formula & symmetry & case & measured & functional & remark & result \\
\hline
CaNi$_4$Si$_2$ & I4/mcm, #140 & (1 0 1) surface, 5.1-Å-thick slab & - & GGA-PBEsol & doubtful: the cells may differ in a second way, such as a distortion that only some of them made, so their differences needn't come from the stated change & electron work function 3.68 eV \\
MoZn$_3$ & P6$_3$/mmc, #194 & - & - & r²SCAN & - & average volume per atom 14.0 Å³/atom \\
Sr3PtAlIn2Sn2 & Amm2 & - & - & MACE-MPA-0 (machine-learned potential) & - & bulk modulus B$_0$ 45 GPa \\
Rh$_2$Ga$_2$Ge & P$\bar{3}$m1, #164 & gallium-site lead (Pb$_{\mathrm{Ga}}$), substituted fraction x = 1/12 & - & HSE & - & DOS within ~0.4 eV of E$_F$ 0.352 states/eV per atom \\
Ti$_2$TaMn & P4/mmm, #123 & (1 1 0) surface, 12.6-Å-thick slab & - & r²SCAN & - & calculated band gap 0.00 eV \\
La8AgGa2 & P-1 & neutral Ga interstitial, 33-atom cell, from the pure elements & - & GGA-PBEsol & doubtful: a label or description may not fit the structure that was computed & defect formation enthalpy ΔH$_f$ -0.62 eV \\
Au$_4$In$_7$Bi & P$\bar{4}$3m, #215 & indium-site zinc (Zn$_{\mathrm{In}}$) (site 1 of 3), substituted fraction x = 1/14 & - & GGA-PBEsol & - & substitution energy E$_{sub}$ 0.34 eV \\
PdAuIn$_2$ & Fm$\bar{3}$m, #225 & (1 1 0) surface, 7.0-Å-thick slab & - & GGA-PBEsol & - & DOS within ~0.2 eV of E$_F$ 0.323 states/eV per atom \\
CdS & R3m, #160 & (11$\bar{2}$0) surface, 4.1-Å-thick slab & CdS (P63mc): ionisation energy = 7.21 eV & HSE & - & E$_{vac}$ − E$_{VBM}$ 6.70 eV \\
InBiS & - & sulfur-site tellurium (Te$_{\mathrm{S}}$) in a sheet, substituted fraction x = 1/12 & - & HSE & - & calculated width of the largest electronic gap close to E$_F$ 1.965 eV; calculated energy separation between the highest filled and lowest empty states 1.965 eV \\
Y$_2$Pt$_3$AgGe$_4$ & P$\bar{4}$m2, #115 & neutral platinum vacancy (V$_{\mathrm{Pt}}$) (4-fold site), 30 atoms per supercell & - & GGA-PBEsol & - & DOS within ~0.4 eV of E$_F$ 0.417 states/eV per atom \\
Zr$_3$O & R$\bar{3}$c, #167 & - & - & GGA-PBEsol & - & formation energy from the elements -1.48 eV/atom \\
BaCuSn & P6$_3$/mmc, #194 & copper-site nickel (Ni$_{\mathrm{Cu}}$), substituted fraction x = 1/8 & - & GGA-PBEsol & - & DOS within ~0.4 eV of E$_F$ 0.758 states/eV per atom \\
Ba$_2$SrRuO$_6$ & R$\bar{3}$, #148 & oxygen-site fluorine (F$_{\mathrm{O}}$), substituted fraction x = 1/18 & - & LDA & not the ground state & DOS within ~0.4 eV of E$_F$ 0.425 states/eV per atom; spin polarisation of the electronic states near the Fermi level 51.84 %; net spin magnetisation per cell 6.386 μ_B; largest local spin magnetic moment μ$_{spin}$ 1.397 μ_B \\
Ca3SnSe4 & P4/mmm & (110) surface, 5.9 Å film & - & PET-OMAD-S (machine-learned potential) & - & surface energy per unit area 0.34 J/m2 \\
In$_2$GaAl$_2$B$_3$P$_8$ & P222, #16 & - & - & DD-RSH-CAM & - & calculated band gap 1.25 eV \\
Ti$_3$Co$_2$Al$_3$ & P$\bar{6}$2m, #189 & neutral titanium-on-cobalt antisite (Ti$_{\mathrm{Co}}$), 24 atoms per supercell, pure elements as reference & - & WC & doubtful: it includes the strain energy of another functional's geometry & defect formation enthalpy ΔH$_f$ 2.17 eV \\
MoCo$_8$ & I4/mmm, #139 & neutral molybdenum-on-cobalt antisite (Mo$_{\mathrm{Co}}$) (next to 10 Co and 2 Mo), 27 atoms per supercell & - & r2SCAN+rVV10 & - & DOS within ~0.4 eV of E$_F$ 0.954 states/eV per atom; spin polarisation of the electronic states near the Fermi level -33.70 %; net spin magnetisation per cell 38.95 μ_B; largest local spin magnetic moment μ$_{spin}$ 1.867 μ_B \\
NbPd3 & P63/mmc & - & - & r²SCAN & - & formation energy from the elements -0.42 eV/atom \\
CdZn$_3$Te$_4$ & Cm, #8 & (0 1 0) surface, 6.5-Å-thick slab & - & HISS+SOC & - & calculated E$_g$^dir 2.693 eV \\
Y$_2$Sc$_4$Ge$_3$O$_2$ & I4/mmm, #139 & neutral interstitial hydrogen (H$_{\mathrm{i}}$), 33 atoms per supercell & - & HSE & - & DOS within ~0.4 eV of E$_F$ 0.352 states/eV per atom \\
SrAg5In & I-4m2 & (100) surface, 7.2 Å film & - & GGA-PBEsol & - & DOS within ~0.2 eV of E$_F$ 0.363 states/eV per atom \\
La$_{12}$AgAl$_3$ & P4/mmm, #123 & aluminum-site cadmium (Cd$_{\mathrm{Al}}$) (site 2 of 2), substituted fraction x = 1/6 & - & GGA-PBEsol & - & DOS within ~0.4 eV of E$_F$ 1.243 states/eV per atom \\
ZrIr$_2$Pd & P4/mmm, #123 & zirconium-site tungsten (W$_{\mathrm{Zr}}$), substituted fraction x = 1/8 & - & HSE & - & DOS within ~0.4 eV of E$_F$ 0.493 states/eV per atom \\